## Sc2Ga2GeO8 [No. 12], neutral V_O center (next to 2 Ga and 1 Ge), 26-atom supercell
r2SCAN+rVV10 results
calculated largest spacing between adjacent energy levels near the Fermi level: 1.803 eV
calculated energy of the lowest unoccupied state relative to the highest occupied state: 1.803 eV

## YAuSi(11-20) surface [No. 186], film 10.6 angstroms in thickness
PET-OMAD-S (machine-learned potential) results
surface formation energy: 1.45 J m-2

## V2Mn3CoSi2(11-20) surface [No. 160], film 3.9 angstroms in thickness
r²SCAN results
remark: doubtful
electronic DOS in a window of about ±0.2 eV centered on the Fermi energy: 0.579 states/eV per atom
spin polarisation in the vicinity of the Fermi level: -13.80 %
max. atomic spin moment m_s: 3.147 Bohr magnetons

## Zr2S [No. 194], Mo_Zr center, substituted fraction x = 1/16
r²SCAN results
electronic DOS in a window of about ±0.4 eV centered on the Fermi energy: 0.610 states/eV per atom

## K5AuP2(11-20) surface [No. 166], film 8.3 angstroms in thickness
HISS+SOC results
calculated bandgap energy: 0.39 eV

## RbAuC2 [P4/mmm], Sr substituting for Rb, 1 in 8
HSE06 results
remark: doubtful: it includes the strain energy of another functional's geometry
substitution energy E_sub: -0.30 eV

## HfPt2S3Se3 [No. 156], Br_S center (site 1 of 3), substituted fraction x = 1/12
rVV10 results
substitution energy E_sub: 0.77 eV

## Zr5NbC5 [No. 12], Mo_Zr center (site 1 of 3), substituted fraction x = 1/15
PBEsol results
remark: doubtful: it relaxed to a cell whose proportions differ from the given one's by over 8%
substitution energy E_sub: 1.42 eV

## ZrWN2 [No. 187]
PBEsol results
remark: doubtful
electronic DOS in a window of about ±0.4 eV centered on the Fermi energy: 0.379 states/eV per atom

## rock-salt PbTe [Fm-3m], P substituting for Pb, 1 in 16
r²SCAN results
unit cell dimension a: 6.538 Å
doped-site bond distance d_avg, averaged over the 6 nearest neighbours: 3.171 Å
relative change in volume per atom: 0.040 %

## V3B3C [No. 63]
optB88-vdW results
calculated bandgap energy: 0.00 eV

## AgCu2BiF8 [No. 97]
HISS results
remark: doubtful
calculated largest spacing between adjacent energy levels near the Fermi level: 4.745 eV

## La4PdPt3Si4 [No. 5]
AM05 results
remark: doubtful: it includes the strain energy of another functional's geometry
heat of formation: -1.07 eV atom⁻¹

## Cs2IrCl4Br2(100) surface [No. 139], film 14.8 angstroms in thickness
CHGNet 0.3.0 (machine-learned potential) results
surface formation energy: 0.07 J m-2

## Ag2ZnSiTe4 [I-42m], neutral Zn-on-Si antisite, 32-atom cell, from the pure elements
PET-OMat-S (machine-learned potential) results
E_form: -0.49 eV

## Ta2PtPd4(001) surface [No. 12], film 12.6 angstroms in thickness
LDA results
electronic DOS in a window of about ±0.2 eV centered on the Fermi energy: 0.568 states/eV per atom

## Zr5AlSb3 [No. 193], neutral Sb_Al center, 36-atom supercell
PBEsol results
electronic DOS in a window of about ±0.4 eV centered on the Fermi energy: 0.478 states/eV per atom

## Ti2WCo3Ge3 [Amm2], (010) surface, 10.5 Å film
HSE06 results
calculated bandgap energy: 0.00 eV

## Ge5S2Se2Te(010) surface [No. 8], film 7.8 angstroms in thickness
PBEsol results
surface formation energy: 0.29 J m-2

## Rb2NiCl5(100) surface [No. 107], film 10.5 angstroms in thickness
PBEsol results
surface formation energy: 0.14 J m-2

## VSnS4 [No. 12], ultrathin sheet, 2 layers thick
LDA results
net magnetic moment μ: 0.11 μB/atom

## GaAlSSe2 [No. 9]
r²SCAN results
average distance d_avg from Se to the 3 nearest atoms: 2.442 Å

## NaSr4B3N6 [No. 229], neutral V_Sr center, 28-atom simulation cell, with respect to the elemental phases
r²SCAN results
E_form: 6.89 eV

## CdSnGe2O6(001) surface [No. 15], film 10.5 angstroms in thickness
SG4 results
calculated bandgap energy: 1.65 eV